DFT results

formula & space group & method & remark & result & expt. \\
\hline
half-Heusler ZrIrAs & - & r2SCAN & signs depend on the cell's orientation & e14 0.28 C m⁻² & - \\
AlNb3(AsO4)6 & R3 & r2SCAN & signs depend on the cell's orientation & e11 0.02 C m⁻²; e14 -0.06 C m⁻²; e15 0.09 C m⁻²; e22 0.06 C m⁻²; e31 -0.06 C m⁻²; e33 -0.06 C m⁻² & - \\
Sr4LaO(BO3)3 & Cm & r2SCAN & signs depend on the cell's orientation & e11 0.04 C m⁻²; e12 0.31 C m⁻²; e13 -0.17 C m⁻²; e15 0.24 C m⁻²; e24 0.27 C m⁻²; e26 0.42 C m⁻² & - \\
MgV5O12 & P1 & r2SCAN+U and HSE06 & signs depend on the cell's orientation & e31 0.17 C m⁻²; e32 0.00 C m⁻²; e33 0.10 C m⁻²; e34 -0.06 C m⁻²; e35 0.01 C m⁻²; e36 -0.02 C m⁻² & - \\
ZnMnTeSe & R3m & r2SCAN+rVV10 and HSE06 & signs depend on the cell's orientation & e15 0.00 C m⁻²; e22 -0.03 C m⁻²; e31 -0.05 C m⁻²; e33 0.12 C m⁻² & - \\
V6O7F5 & P1 & r2SCAN+U and HSE06 & signs depend on the cell's orientation & e31 -0.34 C m⁻²; e32 0.07 C m⁻²; e33 -0.35 C m⁻²; e34 -0.06 C m⁻²; e35 0.17 C m⁻²; e36 -0.11 C m⁻² & - \\
molybdenum(IV) telluride (MoTe2) & P-6m2 & r2SCAN+rVV10 and r2SCAN & signs depend on the cell's orientation & e22 0.30 C m⁻² & - \\
gallium mononitride (GaN) & - & r2SCAN & signs depend on the cell's orientation & e15 -0.29 C m⁻²; e31 -0.42 C m⁻²; e33 0.75 C m⁻² & piezoelectric coefficient e15 = -0.3 C/m² (wurtzite, 298 K), piezoelectric coefficient e31 = -0.33 C/m² (wurtzite), piezoelectric coefficient e33 = 1 C/m² (electromechanical coefficients) \\
GaS & P-6m2 & r2SCAN+rVV10 and r2SCAN & signs depend on the cell's orientation & e22 0.14 C m⁻² & - \\
MgGaAlTeSe3 & P1 & r2SCAN+rVV10 and r2SCAN & signs depend on the cell's orientation & e31 0.01 C m⁻²; e32 -0.05 C m⁻²; e33 0.03 C m⁻²; e34 -0.01 C m⁻²; e35 0.05 C m⁻²; e36 -0.18 C m⁻² & - \\
Se2S & P1 & r2SCAN+rVV10 and r2SCAN & signs depend on the cell's orientation & e21 -0.01 C m⁻²; e22 -0.09 C m⁻²; e23 0.00 C m⁻²; e24 0.01 C m⁻²; e25 0.00 C m⁻²; e26 -0.02 C m⁻² & - \\
K2Zn2Si8O19 & C2 & r2SCAN & signs depend on the cell's orientation & e34 0.06 C m⁻²; e36 0.04 C m⁻² & - \\